DFT results

V2TiCr2O10 (space group P-1); r2SCAN+U; volume 11.7 Å³ per atom
Ta3C2S2 (space group R-3m), (0001) surface plane; r2SCAN+rVV10; surface energy 0.22 J/m²
HgCaSi (space group F-43m); r2SCAN+rVV10; density 6.23 g/cm³; energy above competing phases 161 meV/atom; cohesive energy 2.93 eV/atom
Ce2O2Se (space group P-3m1); r2SCAN meta-GGA; density 6.51 g/cm³; energy above competing phases -87 meV/atom; cohesive energy 6.55 eV/atom